First-principles data

Task: estimate the r2SCAN result for VCoNiIr [Pmmm, No. 47].
Answer: resistivity times mean free path along worst axis 13.4 ×10⁻¹⁶ Ω m² and spin polarisation of current -53 %

Q: What does r2SCAN give for RuPt5 [P4/mmm, No. 123]?
A: The resistivity times mean free path along worst axis is 8.28 ×10⁻¹⁶ Ω m².

Task: estimate the r2SCAN result for SrRu2Sb2 [I4/mmm, No. 139].
Answer: resistivity times mean free path along worst axis 30.1 ×10⁻¹⁶ Ω m²

Q: What does r2SCAN give for SrCd2Ga2 [I4/mmm, No. 139]?
A: The resistivity times mean free path along worst axis is 17.4 ×10⁻¹⁶ Ω m².

Q: What does r2SCAN give for Mn2CoNi [P4/mmm, No. 123]?
A: The resistivity times mean free path along worst axis is 17.3 ×10⁻¹⁶ Ω m² and the spin polarisation of current is 87 %.

Task: estimate the r2SCAN result for Y3Ag4Zn2 [Amm2, No. 38].
Answer: resistivity times mean free path along worst axis 21.8 ×10⁻¹⁶ Ω m²

Task: estimate the r2SCAN result for Cu2InSeS2 [Cc, No. 9].
Answer: resistivity times mean free path along worst axis 34.9 ×10⁻¹⁶ Ω m²

Task: estimate the r2SCAN result for Hf3Ir5B2 [P4/mbm, No. 127].
Answer: resistivity times mean free path along worst axis 302 ×10⁻¹⁶ Ω m²